DFT results

compound  case  theory  remark  reaction energy for dissociation at 0 K [eV]
anion dissociation (GaCl2(NC4H8)⁻ → GaCl(NC4H8)⁻ + Cl, gas phase)  ligand: pyrrolidino  ωB97M-V//ωB97X-D3(BJ)  not checked against measurements  3.14
the gas-phase dissociation Ge2H6⁺ → GeH3⁺ + GeH3  -  ωB97M-V//ωB97X-D3(BJ)  not checked against measurements  1.56
the gas-phase dissociation Ti(NH2)⁺ → Ti + NH2⁺  -  ωB97M-V//ωB97X-D3(BJ)  not checked against measurements; a ground state's spin is unsure  8.22
the gas-phase dissociation GaMeBr2⁻ → GaMeBr⁻ + Br  -  ωB97M-V//ωB97X-D3(BJ)  not checked against measurements  2.96
gas-phase dissociation FeCpH(CO)2⁺ → FeCp(CO)2⁺ + H  -  ωB97M-V//ωB97X-D3(BJ)  not checked against measurements  2.04
gas-phase dissociation IrMeCl2⁺ → IrCl2 + CH3⁺  -  ωB97M-V//ωB97X-D3(BJ)  not checked against measurements; a ground state's spin is unsure  2.59
the gas-phase dissociation TeO2Cl⁺ (rearranged) → TeOCl + O⁺  -  ωB97M-V//ωB97X-D3(BJ)  not checked against measurements  6.65
gas-phase dissociation SnF4(NH3)⁺ (in loosely held pieces) → SnF4 + NH3⁺  -  ωB97M-V//ωB97X-D3(BJ)  not checked against measurements  0.56
reaction FeO⁺(g) → Fe(g) + O⁺(g)  -  ωB97M-V//ωB97X-D3(BJ)  not checked against measurements; the double hybrid and the other functionals disagree  8.94
the gas-phase dissociation SnMeF2⁻ → SnMeF + F⁻  -  ωB97M-V//ωB97X-D3(BJ)  not checked against measurements  3.09
gas-phase dissociation GeMeCl3⁻ → GeMeCl2⁻ + Cl  -  ωB97M-V//ωB97X-D3(BJ)  not checked against measurements  2.36
the gas-phase dissociation Fe(C4H6)(CO)3⁺ → Fe(CO)3⁺ + 1,3-C4H6  ligand: butadiene  ωB97M-V//ωB97X-D3(BJ)  not checked against measurements; far from the other functionals  1.68
gas-phase dissociation EtC≡CEt⁺ → CH3CHCCCH2CH3 + H⁺  parent molecule: 3-hexyne  ωB97M-V//ωB97X-D3(BJ)  not checked against measurements  8.18
gas-phase dissociation AlH2(NEt2)⁺ → AlH2 + NEt2⁺ (rearranged)  -  ωB97M-V//ωB97X-D3(BJ)  not checked against measurements  1.24
gas-phase dissociation SnH2(NCMe)⁺ → SnH2⁺ (as loosely held pieces) + MeCN  NCMe: acetonitrile  ωB97M-V//ωB97X-D3(BJ)  not checked against measurements  1.28
gas-phase dissociation Zn(OH)(Me-amd)⁺ → Zn(OH) + Me-amd⁺ (rearranged)  Me-amd: N,N'-dimethylacetamidinato  ωB97M-V//ωB97X-D3(BJ)  not checked against measurements  4.19
gas-phase dissociation RuMe(CO)2⁻ → RuMe(CO)⁻ + CO  -  ωB97M-V//ωB97X-D3(BJ)  not checked against measurements; unsure, as CCSD(T) disagrees; a ground state's spin is unsure  2.17
the gas-phase dissociation LaCl3(PH3)⁻ → LaCl2(PH3)⁻ + Cl  -  ωB97M-V//ωB97X-D3(BJ)  not checked against measurements; a ground state's spin is unsure  5.59
the gas-phase dissociation SH(OMe)⁻ → S(OMe)⁻ + H  -  ωB97M-V//ωB97X-D3(BJ)  not checked against measurements  1.80
the gas-phase dissociation SiH3(vinyl)⁺ → SiH2(vinyl)⁺ + H  -  ωB97M-V//ωB97X-D3(BJ)  not checked against measurements  1.17
gas-phase unimolecular decomposition of the SiF2(NiPr2) cation to the SiF2 cation and neutral NiPr2  -  ωB97M-V//ωB97X-D3(BJ)  not checked against measurements  6.02
the gas-phase dissociation InF3(NHMe2)⁺ (in loosely held pieces) → InF3⁺ + HNMe2  -  ωB97M-V//ωB97X-D3(BJ)  not checked against measurements  5.37
the gas-phase dissociation NEt3⁺ → CH3CHN(CH2CH3)2 + H⁺  parent molecule: triethylamine  ωB97M-V//ωB97X-D3(BJ)  not checked against measurements  9.89
gas-phase dissociation InH2(NMe2)⁺ → InH2 + NMe2⁺  -  ωB97M-V//ωB97X-D3(BJ)  not checked against measurements; a ground state's spin is unsure; the ion is taken intact, though it has a lower isomer  4.16
gas-phase dissociation ScH(OMe)2⁺ → ScH(OMe) + OCH3⁺ (rearranged)  -  ωB97M-V//ωB97X-D3(BJ)  not checked against measurements  3.47
the gas-phase dissociation Nb(vinyl)Cl4⁻ → Nb(vinyl)Cl3⁻ + Cl  -  ωB97M-V//ωB97X-D3(BJ)  not checked against measurements  3.69
In(OH2)⁺(g) → In(g) + H2O⁺(g)  -  ωB97M-V//ωB97X-D3(BJ)  not checked against measurements  7.57
gas-phase dissociation GaMe2(iPr)⁺ → GaMe(iPr)⁺ + CH3  -  ωB97M-V//ωB97X-D3(BJ)  not checked against measurements  1.25
the gas-phase dissociation PH(NH2)⁻ → PH⁻ + NH2  -  ωB97M-V//ωB97X-D3(BJ)  not checked against measurements  2.92
anion dissociation (RuCl2(OH)⁻ → RuCl(OH)⁻ + Cl, gas phase)  -  ωB97M-V//ωB97X-D3(BJ)  not checked against measurements  3.58
gas-phase dissociation MoCp(OH)2⁺ → Mo(OH)2 + Cp⁺  -  ωB97M-V//ωB97X-D3(BJ)  not checked against measurements; a ground state's spin is unsure  5.69
formation of the FeF2⁻ product ion from gas-phase FeF2(CO)⁻ by CO loss  -  ωB97M-V//ωB97X-D3(BJ)  not checked against measurements; spin-contaminated  0.41